DFT results

Calculations on Cu₂HgSiS₄(010) [Pmn2₁] grown on cesium zirconium chloride (111) [Fm3̄m] with r²SCAN+rVV10 yield an interface separation energy of 0.25 J/m², a shortest film–substrate distance of 3.48 angstrom and an interfacial dipole shift of 0.32 eV.
With r²SCAN+rVV10, we obtain for Pa-3 PdAs2(100) on Pnma Ir3Si4(100) an interface separation energy of 2.35 J/m², a shortest film–substrate distance of 2.42 angstrom and a ΔΦ (PdAs₂ relative to Ir₃Si₄) of 0.37 eV.
With r²SCAN+rVV10, we obtain for zirconia(110) [Pca2₁] grown on dicalcium silicide (011) [Pnma] an interface separation energy of 1.88 J/m², a shortest film–substrate distance of 2.15 angstrom and an interfacial dipole shift of -0.62 eV.
With r²SCAN+rVV10, we obtain for I4/m Ti4O5(101) on C2/m As2Te3(100) (remark: this method failed a lab check: work of separation) an interface separation energy of 2.45 J/m².